Calculated properties

Within rVV10, monoclinic C2 Hg1 N2 Se2 (P2$_{1}$/c) (ε_[010] = -3%, uniaxial) is found to have a hole mass (harmonic mean over directions) of 1.173 m_e, an energy relative to the unstrained cell of 0.820 meV/atom and a uniaxial stress, positive in tension of -0.425 GPa.

Within PBEsol, BaRa2Ga3Si3H3 (R3) is found to have a hole mass (harmonic mean over directions) of 0.462 m_e, a shear modulus (Hill average) of 39.44 GPa, a Young's modulus (Hill average) of 94.14 GPa, an elastic constant C11 of 123.6 GPa and an elastic constant C12 of 23.45 GPa.

Within r²SCAN, trigonal Cd2 Mg1 Te3 (P3m1) is found to have a hole mass (harmonic mean over directions) of 0.285 m_e.

CaBrCl (Cmmm) was studied in rev-vdW-DF2, where its hole mass (harmonic mean over directions) equals 2.030 m_e.

rhombohedral Pb4 S1 Se2 Te1 (R3m) was studied in HSE06 (remark: doubtful), where its hole mass (harmonic mean over directions) equals 0.135 m_e.

Within HSE06, trigonal Ba1 Gd1 I1 O6 (P312) (remark: doubtful) is found to have a hole mass (harmonic mean over directions) of 1.480 m_e.

Within rev-vdW-DF2, LaFCl2 (R3m) (+1.5% uniaxial strain along [1-100], other dimensions held) is found to have a hole mass (harmonic mean over directions) of 1.139 m_e, an energy relative to the unstrained cell of 1.723 meV/atom and a uniaxial stress, positive in tension of 1.526 GPa.

Within WC, tetragonal F4 Mn1 Tl2 (I4/mmm) is found to have a hole mass (harmonic mean over directions) of 1.157 m_e and a largest spin moment on one atom of 4.550 μB.